When cleavage along the (10-11) plane of SiO2 (silica) in P3121 (α-quartz polymorph, O/O terminations, corrugated fracture surfaces overlapping by 0.76 Å along the plane normal) is calculated with r2SCAN meta-GGA (remark: the electronic state may change as the cut opens; this cut was chosen for its relaxed work, and a flat one may break fewer bonds; the indices depend on the axes' setting, which may be turned 180° about c from the usual one; on a k-mesh that may miss the band edges), the computed band gap (at a rigid opening of 1.05 Å) is 2.15 eV, the computed band gap (at a rigid opening of 1.4 Å) is 0.77 eV, the computed band gap (at a rigid opening of 1.9 Å) is 0.00 eV, the computed band gap (at a rigid opening of 2.6 Å) is 0.02 eV and the computed band gap (at a rigid opening of 3.6 Å) is 0.00 eV.
We ran HSE06 on r²SCAN geometries on an ordered alloy with Be substituting for 1 of 16 Si atoms in Si (silicon) in Fd-3m (electrically neutral F-43m cell of Si15Be, shear loading along [11-2] on (111), fully relaxed apart from the imposed shear) (remark: on a coarse k-mesh that may miss the band edges) and found that its band gap (from the highest filled to the lowest empty level, so zero if the guest adds carriers, at r2SCAN's highest stress) is 0.00 eV.